First-principles data

a-InGaZnO4 (cooling rate 3 K/ps), Ga atom (bonded to 4 O; 3.95 Å from the defect) at an O vacancy holding two H (charge +2; as one H on metal and a hydroxyl; the missing O was bonded to 2 In and 1 Ga; nearest metals Ga at 1.9 Å, In at 2.0 Å, In at 2.3 Å, Ga at 3.3 Å and Zn at 3.6 Å) by HSE06 on r2SCAN geometries (remark: such values missed their lab check; a learned potential made the glass) → C_Q(⁷¹Ga) -14.0 MHz